DFT results

- W5Nb in Cmmm: PET-OMat-S (machine-learned potential) lowest optical phonon frequency at Γ (imaginary shown as negative) 61.61 cm^-1
- CuZrHfP in P21/m: MACE-MPA-0 (machine-learned potential) lowest optical phonon frequency at Γ (imaginary shown as negative) 91.26 cm^-1
- Ni2CuSn in P-6m2: PET-OMat-S (machine-learned potential) lowest optical phonon frequency at Γ (imaginary shown as negative) 132.9 cm^-1
- ScSbSTe2, sheet: LDA lowest optical phonon frequency at Γ (imaginary shown as negative) 56.82 cm^-1
- Y2MgZrO6 in P21/c: MACE-MPA-0+D3(BJ) (machine-learned potential) lowest optical phonon frequency at Γ (imaginary shown as negative) 93.71 cm^-1
- indium monotelluride (InTe) in P63/mmc, under uniaxial strain of +1.5% in the [11-20] direction: r2SCAN+rVV10 lowest optical phonon frequency at Γ (imaginary shown as negative) 15.31 cm^-1
- Bi2MnCd in P4/nmm: PW91 lowest optical phonon frequency at Γ (imaginary shown as negative) -27.23 cm^-1
- Pb3C2Ge in P3m1: PET-OMat-S (machine-learned potential) lowest optical phonon frequency at Γ (imaginary shown as negative) 31.66 cm^-1
- Ge2SSe, free-standing 2D crystal, in-plane strain: +0.5%, biaxial: PBE (remark: doubtful: it relaxed to a cell whose proportions differ from the given one's by over 8%) lowest optical phonon frequency at Γ (imaginary shown as negative) 73.88 cm^-1
- Ga4TeSe3 in P3m1: r2SCAN+rVV10 lowest optical phonon frequency at Γ (imaginary shown as negative) 14.62 cm^-1
- wurtzite SiGe in P63mc, (0001) plane strained biaxially by +2%: Tersoff (force field) lowest optical phonon frequency at Γ (imaginary shown as negative) 121.1 cm^-1
- HfTiS4 in P21/m: PBEsol lowest optical phonon frequency at Γ (imaginary shown as negative) 53.61 cm^-1